Calculations on Hf2FePdCu2Al2 (P-4m2) with r²SCAN yield a largest on-site spin moment (sphere-integrated) of 1.94 μB.